With collision-limit rate theory on ωB97M-V//ωB97X-D3(BJ), we obtain for the gas-phase ligand exchange WH3(O)Cl + AlH3 → WH4(O) + AlH2Cl (remark: not checked against measurements; no saddle was found, and the real rate may be far lower; the pair may be trapped as a complex) a log10 of an upper limit on the rate constant (cm³ molecule⁻¹ s⁻¹) at 100 °C in the high-pressure limit of -12.6, a log10 of an upper limit on the rate constant (cm³ molecule⁻¹ s⁻¹) at 200 °C in the high-pressure limit of -11.7, a log10 of an upper limit on the rate constant (cm³ molecule⁻¹ s⁻¹) at 300 °C in the high-pressure limit of -11.1 and a log10 of an upper limit on the rate constant (cm³ molecule⁻¹ s⁻¹) at 400 °C in the high-pressure limit of -10.7.

Calculations on the gas-phase abstraction Ta(CH3)3Cl2 + SiCl3 → Ta(CH3)3Cl + SiCl4 with collision-limit rate theory on PBE0-D3(BJ)//ωB97X-D3(BJ) (remark: not checked against measurements; no saddle was found, and the real rate may be far lower; a second search found a slower path, over a saddle; strong spin-orbit coupling is left out) yield a log10 of an upper limit on the rate constant (cm³ molecule⁻¹ s⁻¹) at 100 °C in the high-pressure limit of -9.6, a log10 of an upper limit on the rate constant (cm³ molecule⁻¹ s⁻¹) at 200 °C in the high-pressure limit of -9.6, a log10 of an upper limit on the rate constant (cm³ molecule⁻¹ s⁻¹) at 300 °C in the high-pressure limit of -9.5 and a log10 of an upper limit on the rate constant (cm³ molecule⁻¹ s⁻¹) at 400 °C in the high-pressure limit of -9.5.